First-principles data

| Formula | Symmetry | Method | Remark | Result |
|---|---|---|---|---|
| BaSrAg2P2 | P-3m1 | r2SCAN meta-GGA | - | elastic constant C13 29.85 GPa; elastic constant C33 82.64 GPa; elastic constant C44 33.39 GPa; Poisson's ratio (Hill average) 0.235; longitudinal speed of sound in a polycrystal 4.410 km/s; transverse speed of sound in a polycrystal 2.596 km/s |
| Al2CS | P-4m2 | DFT (PBEsol) | - | elastic constant C13 82.48 GPa; elastic constant C33 188.3 GPa; elastic constant C44 83.38 GPa; Poisson's ratio (Hill average) 0.262; longitudinal speed of sound in a polycrystal 8.789 km/s; transverse speed of sound in a polycrystal 4.994 km/s |
| RbMgTeI | P3m1 | DFT (PBEsol) | - | elastic constant C13 13.90 GPa; elastic constant C33 40.42 GPa; elastic constant C44 6.63 GPa; Poisson's ratio (Hill average) 0.328; longitudinal speed of sound in a polycrystal 2.884 km/s; transverse speed of sound in a polycrystal 1.459 km/s |
| CdAl4As4Te | R3m | DFT (PBEsol) | - | elastic constant C13 36.51 GPa; elastic constant C33 128.6 GPa; elastic constant C44 25.19 GPa; Poisson's ratio (Hill average) 0.292; longitudinal speed of sound in a polycrystal 4.932 km/s; transverse speed of sound in a polycrystal 2.674 km/s |
| ScZnGa2 | R-3m | DFT (PBEsol) | - | elastic constant C13 50.91 GPa; elastic constant C33 108.9 GPa; elastic constant C44 50.45 GPa; Drude plasma energy (mean over directions) 4.478 eV; Drude plasma energy (in the basal plane) 4.315 eV; Drude plasma energy (along c) 4.788 eV |
| NbReS3Se | P3m1 | r2SCAN+D3(BJ) | - | elastic constant C13 2.66 GPa; elastic constant C33 75.58 GPa; elastic constant C44 15.28 GPa; largest spin moment on one atom 0.442 μB; Poisson's ratio (Hill average) 0.292 |
| ScIn2Al | I-4m2 | HSE06 hybrid DFT | - | elastic constant C13 38.16 GPa; elastic constant C33 133.7 GPa; elastic constant C44 45.49 GPa; Poisson's ratio (Hill average) 0.226; longitudinal speed of sound in a polycrystal 4.795 km/s; transverse speed of sound in a polycrystal 2.853 km/s |
| Pt2PdGa | P4/mmm | DFT (PBEsol) | - | elastic constant C13 200.8 GPa; elastic constant C33 275.8 GPa; elastic constant C44 77.09 GPa; Drude plasma energy (mean over directions) 6.671 eV; Drude plasma energy (in the basal plane) 6.805 eV; Drude plasma energy (along c) 6.396 eV |
| Ag2PtPd | P4/mmm | DFT (PBEsol) | - | elastic constant C13 146.7 GPa; elastic constant C33 210.6 GPa; elastic constant C44 65.26 GPa; Poisson's ratio (Hill average) 0.371; longitudinal speed of sound in a polycrystal 4.165 km/s; transverse speed of sound in a polycrystal 1.886 km/s |
| LiBaSH | P4/nmm | DFT-LDA | - | elastic constant C13 -0.26 GPa; elastic constant C33 76.92 GPa; elastic constant C44 5.69 GPa; Poisson's ratio (Hill average) 0.293 |
| Mg3Zn3Se5Te | P3m1 | DFT (PBEsol) | - | elastic constant C13 34.51 GPa; elastic constant C33 90.71 GPa; elastic constant C44 15.50 GPa; Poisson's ratio (Hill average) 0.339; longitudinal speed of sound in a polycrystal 4.223 km/s; transverse speed of sound in a polycrystal 2.085 km/s |
| Sr2CuZn | R3m | r2SCAN+D3(BJ) | - | elastic constant C13 12.64 GPa; elastic constant C33 31.01 GPa; elastic constant C44 6.66 GPa; Poisson's ratio (Hill average) 0.329; longitudinal speed of sound in a polycrystal 3.053 km/s; transverse speed of sound in a polycrystal 1.542 km/s |
| Mg3AlGaS6 | R3m | DFT (PBEsol) | - | elastic constant C13 60.39 GPa; elastic constant C33 84.95 GPa; elastic constant C44 16.77 GPa; Poisson's ratio (Hill average) 0.397; longitudinal speed of sound in a polycrystal 5.740 km/s; transverse speed of sound in a polycrystal 2.369 km/s |
| Cs3AuBr2 | I4/mmm | DFT (PBEsol) | - | elastic constant C13 3.27 GPa; elastic constant C33 28.16 GPa; elastic constant C44 2.80 GPa; Poisson's ratio (Hill average) 0.302; longitudinal speed of sound in a polycrystal 2.031 km/s; transverse speed of sound in a polycrystal 1.081 km/s |
| RhCo5 | P4/mmm | DFT (PBEsol) | - | elastic constant C13 203.8 GPa; elastic constant C33 300.5 GPa; elastic constant C44 166.8 GPa; largest spin moment on one atom 1.713 μB; Poisson's ratio (Hill average) 0.297; longitudinal speed of sound in a polycrystal 6.255 km/s |
| KHI2 | I4/mcm | HSE06 hybrid DFT | - | elastic constant C13 4.18 GPa; elastic constant C33 11.99 GPa; elastic constant C44 3.12 GPa; Poisson's ratio (Hill average) 0.277; longitudinal speed of sound in a polycrystal 2.144 km/s; transverse speed of sound in a polycrystal 1.191 km/s |
| Cd2Pb2SnS5 | R3m | DFT (PBEsol) | - | elastic constant C13 53.69 GPa; elastic constant C33 96.21 GPa; elastic constant C44 32.55 GPa; Poisson's ratio (Hill average) 0.327; longitudinal speed of sound in a polycrystal 3.963 km/s; transverse speed of sound in a polycrystal 2.009 km/s |
| NaInPbO4 | I-4 | DFT (PBEsol) | - | elastic constant C13 29.67 GPa; elastic constant C33 28.54 GPa; elastic constant C44 16.78 GPa; Poisson's ratio (Hill average) 0.372; longitudinal speed of sound in a polycrystal 2.879 km/s; transverse speed of sound in a polycrystal 1.302 km/s |
| LuGa2AlO6 | R-3 | DFT (PBEsol) | - | elastic constant C13 80.72 GPa; elastic constant C33 270.5 GPa; elastic constant C44 69.68 GPa; Poisson's ratio (Hill average) 0.273; longitudinal speed of sound in a polycrystal 6.697 km/s; transverse speed of sound in a polycrystal 3.744 km/s |
| Sc6InGaN8 | R3m | DFT (PBEsol) | - | elastic constant C13 101.3 GPa; elastic constant C33 414.8 GPa; elastic constant C44 110.5 GPa; Poisson's ratio (Hill average) 0.245; longitudinal speed of sound in a polycrystal 8.495 km/s; transverse speed of sound in a polycrystal 4.937 km/s |
| LuH2Br | R-3m | HSE06+D3(BJ) | - | elastic constant C13 9.31 GPa; elastic constant C33 60.27 GPa; elastic constant C44 12.90 GPa; Poisson's ratio (Hill average) 0.237 |
| SrMnCuP2 | I-4m2 | DFT (PBEsol) | not the ground state | elastic constant C13 46.47 GPa; elastic constant C33 66.15 GPa; elastic constant C44 43.05 GPa; largest spin moment on one atom 2.613 μB; Poisson's ratio (Hill average) 0.244; longitudinal speed of sound in a polycrystal 4.703 km/s |
| MgHfZrPd | P4mm | DFT (PBEsol) | - | elastic constant C13 77.93 GPa; elastic constant C33 98.68 GPa; elastic constant C44 66.71 GPa; Drude plasma energy (mean over directions) 4.332 eV; Drude plasma energy (in the basal plane) 4.527 eV; Drude plasma energy (along c) 3.914 eV |
| CaInSeS | R3m | DFT (PBEsol) | - | elastic constant C13 40.34 GPa; elastic constant C33 99.51 GPa; elastic constant C44 36.88 GPa; Poisson's ratio (Hill average) 0.289; longitudinal speed of sound in a polycrystal 4.376 km/s; transverse speed of sound in a polycrystal 2.385 km/s |
| Li2InGaTe4 | I-42m | DFT (PBEsol) | - | elastic constant C13 21.75 GPa; elastic constant C33 36.50 GPa; elastic constant C44 11.01 GPa; Poisson's ratio (Hill average) 0.329; longitudinal speed of sound in a polycrystal 3.042 km/s; transverse speed of sound in a polycrystal 1.537 km/s |
| distrontium silicate | I4/mmm | DFT (PBEsol) | - | elastic constant C13 88.32 GPa; elastic constant C33 251.1 GPa; elastic constant C44 74.65 GPa; Poisson's ratio (Hill average) 0.247; longitudinal speed of sound in a polycrystal 6.860 km/s; transverse speed of sound in a polycrystal 3.975 km/s |
| Cu2GaAlTe4 | I-4 | DFT (PBEsol) | - | elastic constant C13 45.80 GPa; elastic constant C33 79.22 GPa; elastic constant C44 35.08 GPa; Poisson's ratio (Hill average) 0.301; longitudinal speed of sound in a polycrystal 4.021 km/s; transverse speed of sound in a polycrystal 2.146 km/s |
| Cs2CdGeS4 | I-4 | HSE06 hybrid DFT | - | elastic constant C13 19.94 GPa; elastic constant C33 26.37 GPa; elastic constant C44 11.40 GPa; Poisson's ratio (Hill average) 0.330; longitudinal speed of sound in a polycrystal 3.274 km/s; transverse speed of sound in a polycrystal 1.650 km/s |
| ScGaCO | P63mc | DFT (PBEsol) | - | elastic constant C13 97.86 GPa; elastic constant C33 328.4 GPa; elastic constant C44 87.93 GPa; Poisson's ratio (Hill average) 0.245; longitudinal speed of sound in a polycrystal 8.005 km/s; transverse speed of sound in a polycrystal 4.654 km/s |
| ZrAuAl2 | P4/mmm | HSE06 hybrid DFT | - | elastic constant C13 83.65 GPa; elastic constant C33 193.0 GPa; elastic constant C44 77.40 GPa; Poisson's ratio (Hill average) 0.269; longitudinal speed of sound in a polycrystal 5.152 km/s; transverse speed of sound in a polycrystal 2.898 km/s |
| MgAu2Al | P4/mmm | r2SCAN meta-GGA | - | elastic constant C13 105.8 GPa; elastic constant C33 130.9 GPa; elastic constant C44 52.21 GPa; Poisson's ratio (Hill average) 0.371; longitudinal speed of sound in a polycrystal 3.797 km/s; transverse speed of sound in a polycrystal 1.719 km/s |
| TiSi3C4 | P-4m2 | DFT (PBEsol) | - | elastic constant C13 138.8 GPa; elastic constant C33 343.8 GPa; elastic constant C44 74.70 GPa; Poisson's ratio (Hill average) 0.300; longitudinal speed of sound in a polycrystal 9.855 km/s; transverse speed of sound in a polycrystal 5.264 km/s |